Relaxed structures from a DFT study of the gas-phase ligand exchange MoO2I2 + Al(C2H5)3 → MoO2(C2H5)I + Al(C2H5)2I

They can include metastable forms and fragments. Learned potentials proposed many of the starting structures.

The products' complex (1 Al, 6 C, 15 H, 2 I, 1 Mo and 2 O atoms, singlet), relaxed in ωB97X-D3(BJ):
27
pbc="F F F"
Mo -1.415 0.953 -0.482
I -3.319 -0.489 -1.538
I -0.822 -1.541 1.018
O -1.92 2.401 -1.105
O 0.196 0.686 -1.093
Al 1.185 -0.802 -0.543
C 2.644 -0.144 0.574
H 3.155 -1.011 1.033
H 3.395 0.31 -0.101
C 2.242 0.863 1.659
H 1.546 0.41 2.385
H 3.106 1.24 2.232
H 1.734 1.742 1.227
C -1.421 1.723 1.475
H -0.723 1.194 2.132
H -1.155 2.789 1.422
C -2.886 1.514 1.869
H -3.124 0.45 2.018
H -3.095 2.038 2.816
H -3.587 1.925 1.122
C 1.332 -2.075 -2.011
H 1.711 -3.031 -1.605
H 2.128 -1.716 -2.691
C 0.036 -2.313 -2.798
H -0.764 -2.704 -2.148
H -0.346 -1.379 -3.242
H 0.168 -3.033 -3.623

The reactants' complex (1 Al, 6 C, 15 H, 2 I, 1 Mo and 2 O atoms, singlet), relaxed in ωB97X-D3(BJ):
27
pbc="F F F"
Mo 1.541 1.045 -2.051
I 2.036 3.545 -2.025
I 1.185 0.265 -4.453
O 2.823 0.246 -1.399
O 0.162 0.737 -1.121
Al -0.365 -0.283 0.561
C -0.558 -2.072 -0.263
H -0.67 -2.793 0.57
H -1.501 -2.145 -0.835
C 0.621 -2.506 -1.145
H 0.544 -3.55 -1.496
H 1.586 -2.413 -0.618
H 0.696 -1.888 -2.058
C 1.278 0.034 1.616
H 2.147 -0.47 1.157
H 1.135 -0.482 2.585
C 1.607 1.511 1.879
H 0.772 2.029 2.38
H 2.503 1.653 2.508
H 1.795 2.069 0.944
C -1.983 0.743 1.028
H -2.365 0.389 2.005
H -1.708 1.802 1.199
C -3.099 0.656 -0.024
H -3.994 1.248 0.239
H -2.756 1.017 -1.009
H -3.433 -0.385 -0.172
